With one-shot HSE06 on r2SCAN+rVV10 orbitals and geometries, we obtain for a free-standing (111) film of 5 cation layers cut from polar orthorhombic (Pca21) HfO2 (polar axis c, with 1 × (O replaced by 2 F) on each face per 45 Å² cell) (remark: not checked against measurements) an energy of the crystal that it was cut from relative to the bulk monoclinic (P21/c) phase of 71.9 meV per cation and a change in ionisation energy from the bare film (from the bulk band edge, mean of both faces) of 0.58 eV.
With HSE06 on r2SCAN+rVV10 geometries, we obtain for a Pbcn ZrO2 (101) slab in vacuum (3 cation layers) (bare slab, Miller indices for a 5.0 × 5.6 × 5.2 Å cell) (remark: not checked against measurements) an energy of the crystal that it was cut from relative to the bulk monoclinic (P21/c) phase of 112.1 meV per cation.